Computed values

Crystal, Symmetry, Case, Functional, Remark, Result
"hydroxylated monoclinic HfO2(-111), with 2.3 terminal OH and 2.3 bridging OH per nm²", -, "C atom (bonded to H and 2 C; one of 4 alike) of intact adsorbed benzotriazole, coverage 0.76 per nm²", r²SCAN ΔSCF on r²SCAN+rVV10 geometries, not checked against measurements, "core-level C 1s binding-energy shift (relative to C bonded to H and 2 C in gaseous benzotriazole, a mean over 4 such atoms) -0.23 eV; initial-state part of the C 1s shift (relative to C bonded to H and 2 C in gaseous benzotriazole, a mean over 4 such atoms) 0.66 eV; final-state (screening) part of the C 1s shift (relative to C bonded to H and 2 C in gaseous benzotriazole, a mean over 4 such atoms) -0.89 eV"
α-cristobalite SiO2(101) with 4.9 Q³ silanols/nm², -, "C atom (in a molecule with no bond to the surface; bonded to H and 2 C; one of 4 alike) of intact adsorbed benzotriazole, surface coverage 0.61 nm⁻²", PBEsol ΔSCF on r²SCAN+rVV10 geometries, not checked against measurements, "core-level C 1s binding-energy shift (relative to C bonded to H and 2 C in gaseous benzotriazole, a mean over 4 such atoms) -0.06 eV"
"bare Si(100), with buckled dimers (p(2×2))", -, "C atom (bonded to N and 3 C) of intact adsorbed Ta(NtBu)(NEt2)3, coverage 0.42 per nm²", r²SCAN ΔSCF on r²SCAN+rVV10 geometries, "not checked against measurements; at best metastable, as a reacted form is lower", core-level C 1s binding-energy shift (relative to C bonded to N and 3 C in gaseous Ta(NtBu)(NEt2)3) 0.48 eV; initial-state part of the C 1s shift (relative to C bonded to N and 3 C in gaseous Ta(NtBu)(NEt2)3) 1.66 eV; final-state (screening) part of the C 1s shift (relative to C bonded to N and 3 C in gaseous Ta(NtBu)(NEt2)3) -1.18 eV
OH-terminated amorphous InGaZnO4 (6.9 OH nm⁻²), -, "C atom (in C11H24N3Zr; bonded to 3 H and N; one of 6 alike) of reacted ZrCp(NMe2)3 (turned into C11H24N3Zr (with H from the slab, on Ga and O)), surface coverage 0.86 nm⁻²", PBEsol ΔSCF on r²SCAN+rVV10 geometries, "not checked against measurements; one small patch, and a learned potential made the glass; the surface is metastable, as it has a lower form; other products may be lower", core-level C 1s binding-energy shift (relative to C bonded to 3 H and N in gaseous ZrCp(NMe2)3) 0.23 eV
bare (0001)-oriented ruthenium surface, -, "C atom (bonded to 2 H, N and C; one of 6 alike) of intact adsorbed Ta(NtBu)(NEt2)3, surface coverage 0.63 nm⁻²", r²SCAN ΔSCF on r²SCAN+rVV10 geometries, not checked against measurements, "core-level C 1s binding-energy shift (relative to C bonded to 2 H, N and C in gaseous Ta(NtBu)(NEt2)3, a mean over 6 such atoms, after adding the adsorbate-free surface's work function) -0.25 eV; initial-state part of the C 1s shift (relative to C bonded to 2 H, N and C in gaseous Ta(NtBu)(NEt2)3, a mean over 6 such atoms, after adding the adsorbate-free surface's work function) 1.62 eV; final-state (screening) part of the C 1s shift (relative to C bonded to 2 H, N and C in gaseous Ta(NtBu)(NEt2)3, a mean over 6 such atoms, after adding the adsorbate-free surface's work function) -1.87 eV"
4H-SiC, P63mc, "F on C's site next to a vacancy of Si, 4H polytype, charge -3, on the Si site with 4 C at 1.88 to 1.89 Å and the C site with 4 Si at 1.88 to 1.90 Å, atom: C with 3 Si at 1.77 Å, 2.1 Å from the defect", r²SCAN ΔSCF, such values missed their lab check, core-level C 1s binding-energy shift (relative to the same site in the perfect crystal) -3.10 eV; core-level C 1s binding-energy shift (relative to the mean over C's sites in the perfect crystal) -3.12 eV; initial-state part of the C 1s shift (relative to the same site in the perfect crystal) -2.94 eV; final-state (screening) part of the C 1s shift (relative to the same site in the perfect crystal) -0.16 eV
β-Si3N4(0001) surface with 6.0 NH2 and 6.0 NH groups per nm², -, "C atom (in C5CrO5; bonded to O and Cr; one of 5 alike) of the adsorbed product of the step Cr(CO)6 → Cr(CO)5* + CO, surface coverage 0.67 nm⁻²", HSE06 ΔSCF on r²SCAN+rVV10 geometries, "not checked against measurements; the product may have lower forms; less sure, as electrons probably drifted into a level that the hole pulls down", core-level C 1s binding-energy shift (relative to C bonded to O and Cr in gaseous Cr(CO)6) -2.67 eV
"Mo(110), with half a layer of O in threefold hollows (2×1)", -, "C atom (bonded to O and 2 C; one of 2 alike) of intact adsorbed acetylacetone (enol), coverage 0.89 per nm²", r²SCAN ΔSCF on r²SCAN+rVV10 geometries, "not checked against measurements; at best metastable, as a reacted form is lower", "core-level C 1s binding-energy shift (relative to C bonded to O and 2 C in gaseous Hacac, C-O 1.25 Å, C-C 1.43 to 1.50 Å, after adding the adsorbate-free surface's work function) -1.81 eV; initial-state part of the C 1s shift (relative to C bonded to O and 2 C in gaseous Hacac, C-O 1.25 Å, C-C 1.43 to 1.50 Å, after adding the adsorbate-free surface's work function) 1.80 eV; final-state (screening) part of the C 1s shift (relative to C bonded to O and 2 C in gaseous Hacac, C-O 1.25 Å, C-C 1.43 to 1.50 Å, after adding the adsorbate-free surface's work function) -3.61 eV"
bare monoclinic ZrO2(-111), -, "C atom (in C9H21O3Ti; bonded to 3 H and C; one of 6 alike) of reacted Ti(OiPr)4 (split into C9H21O3Ti (on O and Zr) and C3H7O (on Zr)), coverage 0.56 per nm²", HSE06 ΔSCF on r²SCAN+rVV10 geometries, not checked against measurements; other products may be lower, core-level C 1s binding-energy shift (relative to C bonded to 3 H and C in gaseous Ti(OiPr)4) -0.15 eV